tantalum atom replacing aluminum at the Σ3 [1-10](112) symmetric tilt grain boundary in NiAl of CsCl type, solute coverage of one atom per 0.80 nm² / DFT-PBEsol (remark: not checked against measurements) / Rice-Wang change in work of separation per solute atom, solute at its most stable site on either fracture surface (negative if embrittling) -0.26 eV
Al at the Σ5 (001) twist grain boundary in fcc Rh, one solute atom per 0.72 nm² / DFT-r2SCAN (remark: only its sign was checked against measurements) / ΔW_sep per solute atom (Rice-Wang), as-cleaved solute site, negative for embrittlement -0.01 eV / change in the Griffith work of interfacial separation due to the solute (solute left at the site where cleavage finds it) 0.00 J/m2
Mg at the coincidence interface of Cu(111) with Ru(0001), one solute atom per 0.72 nm², matched at 13:12 surface cells, rotated by 16.1°, Ru strained by -2.7% and -2.7% / DFT-PBEsol (remark: the same calculation in r2SCAN missed its lab check; an idealized interface, with no sites tried inside the Ru; the conductor would break within itself first) / solute-induced change in the work of separation per solute atom in the Rice-Wang model, solute on the Cu side after fracture (negative = embrittling) -0.45 eV
Cl_Si at the (114)[1-10] symmetric tilt grain boundary in C11b MoSi2, solute coverage of one atom per 0.81 nm² / RPBE (remark: not checked against measurements; the fracture surfaces are metastable) / ΔW_sep per solute atom (Rice-Wang), as-cleaved solute site, negative for embrittlement -2.49 eV
S substituting for Ni at the coincidence interface of Pnma NiSi(010) with Ta-terminated WC-type TaN(0001), one solute atom per 1.42 nm², with TaN strained 3.5% and -3% to fit a 5:19 surface-cell match at 7.4° rotation / RPBE (remark: the same calculation in r2SCAN missed its lab check; an idealized interface, with no sites tried inside the TaN; the conductor would break within itself first) / change in Griffith work of interfacial separation per solute atom (Rice-Wang, negative if embrittling), solute on the NiSi fracture surface -2.16 eV
Cl segregant at the N-terminated Rh(111)/WC-type TaN(0001) coincidence interface, one solute atom per 1.00 nm², with TaN strained 1.5% and 1.5% to fit a 16:13 surface-cell match at 13.9° rotation / RPBE (remark: the same calculation in r2SCAN missed its lab check; an idealized interface, with no sites tried inside the TaN; the fracture surfaces are metastable) / change in Griffith work of interfacial separation per solute atom (Rice-Wang, negative if embrittling), solute on the TaN fracture surface -4.79 eV
Ni at the Mo(110)/β-Si3N4(0001) coincidence interface, one solute atom per 1.05 nm², with Si3N4 strained 3.6% and 1.5% to fit a 15:2 surface-cell match at 19.5° rotation / DFT-r2SCAN (remark: this method missed its lab check; an idealized interface, with no sites tried inside the Si3N4; the fracture surfaces are metastable) / solute-induced change in the work of separation per solute atom in the Rice-Wang model, solute on the Mo side after fracture (negative = embrittling) 0.87 eV / solute-induced change in work of separation, with the solute on the Mo side after fracture 0.13 J/m2
S replacing Si at the (101) twin boundary in NiSi with the MnP structure, solute coverage of one atom per 1.01 nm² / DFT-r2SCAN (remark: not checked against measurements; the fracture surfaces are metastable) / ΔW_sep per solute atom (Rice-Wang), as-cleaved solute site, negative for embrittlement -1.63 eV / change in the Griffith work of interfacial separation due to the solute (solute left at the site where cleavage finds it) -0.26 J/m2 / ΔE_seg,surf vs substitutional site in bulk NiSi, as-cleaved solute position, negative if bound -1.95 eV